DFT results

PtGe2 (platinum digermanide), (110)-oriented slab, ~11 Å thick by HSE06 hybrid DFT => vacuum work function 4.8 eV
rutile WO2 (space group P42/mnm), (101) surface, 9.4 Å film by r2SCAN meta-GGA => nearest-neighbor distance averaged over all atoms 1.951 Å, separation of the film's two opposite outermost atomic planes 8.361 Å, separation of the closest pair of atoms 1.877 Å
CaMnIn4Se8 (space group R3m) by HSE06 hybrid DFT => electronic density of states near the Fermi level (within about 0.4 eV) 0.097 states/eV per atom, spin polarisation near the Fermi level 92.59 %, maximum spin magnetic moment on a single atom 4.581 μB
SiTe (silicon monotelluride) (space group P-3m1, #164), 2D slab, layer count 1 by r²SCAN+rVV10 => E_f 0.1 eV/atom
Zn2SSe (space group I-42d) by Stillinger-Weber (force field) => G_Hill 35.23 GPa, Hill-averaged Young's modulus 92.76 GPa, second-order elastic constant C11 122.8 GPa, second-order elastic constant C12 69.46 GPa, second-order elastic constant C13 63.96 GPa, second-order elastic constant C33 118.5 GPa
Zn4MgS3Te2 (space group R3m, #160), (11-20) face, 4.0 Å thick by DFT-LDA => E_vac − E_CBM 3.1 eV
FeVMn4Ge2N2 (space group I422, #97) by PET-OMat-S (machine-learned potential) => E_f -0.3 eV/atom
RbO2Cl (space group Cmcm, #63) by r2SCAN meta-GGA => average volume per atom 20 Å^3/atom